First-principles data

compound & case & functional & remark & result \\
\hline
bcc Mo(110) / about 7 Å of melt-quenched MoO2 / fcc Cu(111) junction & mean of 3 small samples, listed from the bottom up, matched at 11:14 surface cells, strained by up to 1.7%, each crystal's close-packed rows turned from the last one's by 4° & r2SCAN meta-GGA & this method missed its lab check; a learned potential made the glass; the film has reacted with the leads & rigid work of separation at the weakest rigid cut 1.48 J/m^2; W$_{sep}$ (relaxed) at the weakest rigid cut 1.02 J/m^2 \\
wurtzite AlN co-doped with Ca (4.17% of cation sites) and Hf (4.17% of cation sites) & zero pressure, one Al$_{44}$Ca$_{2}$Hf$_{2}$N$_{48}$ SQS & r2SCAN meta-GGA & - & c-axis longitudinal acoustic velocity with piezoelectric stiffening 9.88 km/s \\
a-InGaZnO$_{4}$ at a low density of 5.24 g/cm³ & Ga atom (bonded to 5 O; to 4 O without the defect; 3.95 Å from the defect) at an O vacancy holding two H (charge 0; as two H on metals; the missing O was bonded to 1 In, 1 Ga and 1 Zn; nearest metals Ga at 1.7 Å, Zn at 1.8 Å, In at 2.7 Å, Zn at 2.8 Å and In at 3.5 Å) & r2SCAN meta-GGA & such values missed their lab check; a learned potential made the glass & ⁷¹Ga QCC (C_Q) -24.2 MHz; η$_{Q}$ 0.61 \\
free pair of neutral indium and cesium atoms & unrestricted formalism, lowest electronic state obtained & scalar-relativistic PBE0 & unlike r2SCAN's & N↑ − N↓ at 0.6 Å separation 2; N↑ − N↓ at 0.7 Å separation 4 \\